Simulation summary

Compound; Space group; Theory; Result
Pt3RhW; C2/c; r2SCAN; "per-atom electron population of the occupied W(5d) states 4.7; occupied W 5d band centre relative to E_F -3.62 eV; per-atom electron population of the occupied Rh(4d) states 8.3; occupied Rh 4d band centre relative to E_F -2.89 eV; per-atom electron population of the occupied Pt(5d) states 8.9; occupied Pt 5d band centre relative to E_F -3.97 eV"
YLa3P4; P2/c; r2SCAN+rVV10; bulk modulus 81 GPa
α-Mg4B2S6O25; -; r2SCAN; "absolute value of eQV_zz/h at the sulfur nucleus 4.13 MHz; maximum sulfur nuclear quadrupole resonance (NQR) frequency 2.16 MHz"
Fe2Sc2C3; C2/m; r2SCAN; "mean Sc Bader volume 10.2 Å^3; mean Fe Bader volume 10.9 Å^3; mean C Bader volume 12.9 Å^3"
AlAuCu2Se4; I-42m; r2SCAN; "C11 76.5 GPa; C12 73.4 GPa; C13 64.9 GPa; C33 84.2 GPa; C44 18.3 GPa; C66 28.3 GPa"
W2CuEuO8; P-1; r2SCAN+U; "first-neighbor distance r(W–O) 1.75 Å; first-neighbor distance r(Cu–O) 1.88 Å; first-neighbor distance r(Eu–O) 2.38 Å"
RhBa6As2Cl3; C2/m; HSE06; "calculated minimum direct energy gap 2.03 eV; calculated fundamental gap including spin–orbit effects 2.00 eV"
PuAcCaO6; P-31c; r2SCAN; "m_h* (ab plane) 6.5 m0; hole mass parallel to the c-axis 1.3 m0"
Os2CaBa3O9; P-3m1; r2SCAN; absolute local spin moment on Os including SOC 1.11 μB
Al2FeMnCr2; P4mm; r2SCAN; "ħω_p 2.20 eV; Fermi-surface rms average of v_F 2.40 ×10⁵ m/s; electrical resistivity times electron MFP 27.4 ×10⁻¹⁶ Ω m²; smallest principal plasma frequency 1.17 eV; largest principal plasma frequency 2.56 eV; product of resistivity and electron mean free path along the most favourable axis 20.1 ×10⁻¹⁶ Ω m²"
AuPd2Ba4; I-42d; r2SCAN; "L* 66; CIELAB a* 12; b* value -5; C* (CIELAB color) 14"
Pt2Rh3Cr; Cmmm; r2SCAN; "first-neighbor distance r(Cr–Rh) 2.63 Å; first-neighbor distance r(Rh–Pt) 2.67 Å; minimum Pt–Pt interatomic distance 2.69 Å"
CdTlClF2; P4mm; r2SCAN+rVV10; m_h* (ab plane) 0.61 m0
Au4Cu2Sr3; C2/m; r2SCAN; "free-carrier plasma energy without interband screening 5.02 eV; smallest eigenvalue of the unscreened plasma frequency tensor 3.93 eV; ħω of the lowest plasmon 7.88 eV; −ε′/ε″ (633 nm) 0.41; solar absorptance of an opaque sample 43 %; luminous transmittance T_lum for a 10 nm thin film 45 %"
K3Ag2CdBr9; P-3m1; r2SCAN+rVV10; average volume per atom 30.7 Å³/atom
NiK4P2S8; P-1; r2SCAN+rVV10; enthalpy of formation -0.98 eV atom⁻¹